1. Ni4RhZn5 [No. 123]: r2SCAN permittivity at 633 nm (ε1) -7.0, permittivity at 633 nm (ε2) 15